[RPBE//r2SCAN+rVV10] initially bare Ge(100), with buckled dimers (p(2×2)), after adsorbing 15.6 F per nm², reaction 1/2 F2(g) → F(surface), 1.28 nm² cell (remark: r2SCAN+rVV10 missed its lab check on metals; a rebuilt layer, which a real surface needn't reach): integral reaction energy at this coverage, averaged from zero coverage = -3.03 eV, average reaction energy from 12.5 per nm² to this coverage = -2.95 eV
[rev-vdW-DF2//r2SCAN+rVV10] rearranged clean β-Si3N4(0001) following N → 3 Cl substitution at 2.7 sites/nm², reaction N(surface) + 3/2 Cl2(g) → 3 Cl(surface) + 1/2 N2(g), 1.50 nm² slab cell (remark: not checked against measurements; a rebuilt layer, which a real surface needn't reach; its edge-sharing tetrahedra may be unusually reactive): integral reaction energy at this coverage, averaged from zero coverage = -6.62 eV
[HSE06//r2SCAN+rVV10] H-terminated Si(110) surface, one H atop each top Si atom, after F substitution of 7.2 H nm⁻², reaction H(surface) + HF(g) → F(surface) + H2(g), 1.25 nm² slab cell (remark: r2SCAN+rVV10 missed its lab check on metals): integral reaction energy at this coverage, averaged from zero coverage = -0.77 eV, average reaction energy from 4.8 per nm² to this coverage = -0.69 eV
[rev-vdW-DF2//r2SCAN+rVV10] initially bare RuO2(110), after replacing 3.4 O per nm² by 2 Cl each, reaction O(surface) + 2 HCl(g) → 2 Cl(surface) + H2O(g), 1.18 nm² cell (remark: not checked against measurements; its electronic state is in doubt): integral reaction energy at this coverage, averaged from zero coverage = -2.11 eV, average reaction energy from 0.9 per nm² to this coverage = -2.04 eV
[HSE06//r2SCAN+rVV10] rearranged form of amorphous SiO2 with OH, after replacing 1.4 OH per nm² by Cl, reaction OH(surface) + HCl(g) → Cl(surface) + H2O(g), 1.45 nm² cell (remark: not checked against measurements; one patch of a glass that a learned potential made): integral reaction energy at this coverage, averaged from zero coverage = 0.18 eV, average reaction energy from 0.7 per nm² to this coverage = 0.17 eV
[rev-vdW-DF2//r2SCAN+rVV10] 4H-SiC(0001), with one H on each top Si atom, after adsorbing 1.0 O per nm², reaction O(g) → O(surface), 0.98 nm² cell (remark: r2SCAN+rVV10 missed its lab check on metals; on the hexagonally stacked one of this polytype's two terraces): integral reaction energy at this coverage, averaged from zero coverage = -6.39 eV
[r2SCAN+rVV10] H adsorbed on clean Cu(110), coverage 2.8 nm⁻², reaction 1/2 H2(g) → H(surface), 0.72 nm² slab cell (remark: this method missed its lab check): integral reaction energy at this coverage, averaged from zero coverage = -0.31 eV, average reaction energy from 1.4 per nm² to this coverage = -0.31 eV
[RPBE//r2SCAN+rVV10] HfO2 (amorphous, initially bare) after 2-for-1 substitution of Cl for O at 2.5 O sites per square nanometer, reaction O(surface) + 2 HCl(g) → 2 Cl(surface) + H2O(g), 1.20 nm² slab cell (remark: not checked against measurements; a rebuilt layer, which a real surface needn't reach; one patch of a glass that a learned potential made): integral reaction energy at this coverage, averaged from zero coverage = -1.33 eV, average reaction energy from 0.8 per nm² to this coverage = -1.07 eV
[rev-vdW-DF2//r2SCAN+rVV10] initially clean wurtzite ZnO(10-10) surface after adsorption of 4.5 H atoms per nm², reaction 1/2 H2(g) → H(surface), 1.34 nm² slab cell (remark: not checked against measurements): integral reaction energy at this coverage, averaged from zero coverage = -0.24 eV, average reaction energy from 1.5 per nm² to this coverage = -0.23 eV
[rev-vdW-DF2//r2SCAN+rVV10] Br adsorbed on clean Al(110), coverage 17.8 nm⁻², reaction 1/2 Br2(g) → Br(surface), 0.90 nm² slab cell (remark: r2SCAN+rVV10 missed its lab check; a rebuilt layer, which a real surface needn't reach): integral reaction energy at this coverage, averaged from zero coverage = -1.67 eV, average reaction energy from 13.3 per nm² to this coverage = -1.15 eV
[HSE06//r2SCAN+rVV10] restructured hexagonal La2O3(0001) surface, hydroxylated with OH groups, onto which 0.8 HCl per nm² have been adsorbed, reaction HCl(g) → HCl(surface, split or whole), 1.20 nm² slab cell (remark: not checked against measurements): integral reaction energy at this coverage, averaged from zero coverage = -2.30 eV
[RPBE//r2SCAN+rVV10] initially bare Si0.5Ge0.5(100), with buckled dimers (p(2×2)), after adsorbing 9.8 F per nm², reaction HF(g) → F(surface) + 1/2 H2(g), 1.23 nm² slab cell (remark: r2SCAN+rVV10 missed its lab check on metals; a rebuilt layer, which a real surface needn't reach; one random arrangement of the alloy): integral reaction energy at this coverage, averaged from zero coverage = -1.35 eV